Calculated properties

NH$_{4}$Be$_{2}$(BO$_{3}$)F$_{2}$ (R3) | r²SCAN+rVV10 shifted to the HSE06 gap | n$_{⊥c}$ (λ = 589 nm): 1.50 | index of refraction for c-polarized light (589 nm): 1.46
C$_{12}$H$_{16}$CaK$_{2}$N$_{12}$O$_{16}$ (C2/m) | r²SCAN+rVV10 shifted to the HSE06 gap | n (λ = 589 nm, E at 25° to c): 1.45 | refractive index n along [010] at λ = 589 nm: 1.77 | n (λ = 589 nm, E at 33° to a): 1.80
Na3Sc3RuO8 (R-3m) | r²SCAN shifted to the HSE06 gap | n$_{⊥c}$ (λ = 589 nm): 2.15 | index of refraction for c-polarized light (589 nm): 1.88
monoclinic K$_{2}$TeBr$_{6}$ | r²SCAN shifted to the HSE06 gap+SOC | refractive index n along [010] at λ = 589 nm: 2.42 | principal refractive index at 589 nm (axis close to the bc-plane normal): 2.42 | n (λ = 589 nm, E at 5° to c): 2.43
trigonal CeCl₆LiSr (P3̄1c) | r²SCAN+U shifted to the HSE06 gap | n$_{⊥c}$ (λ = 589 nm): 1.64 | index of refraction for c-polarized light (589 nm): 1.62
TlSrSbI6 (P312) | r²SCAN+rVV10 shifted to the HSE06 gap | n$_{⊥c}$ (λ = 589 nm): 2.57 | index of refraction for c-polarized light (589 nm): 2.58
Li$_{2}$Ag$_{2}$TiS$_{4}$ (I$\bar{4}$2m) | r²SCAN shifted to the HSE06 gap | n$_{⊥c}$ (λ = 589 nm): 2.53 | index of refraction for c-polarized light (589 nm): 2.42
Cs$_{3}$KAu$_{2}$As$_{2}$ (Pm) | r²SCAN+rVV10 shifted to the HSE06 gap | n (λ = 589 nm, E at 27° to a): 2.63 | n (λ = 589 nm, E at 46° to c): 3.56 | refractive index n along [010] at λ = 589 nm: 3.68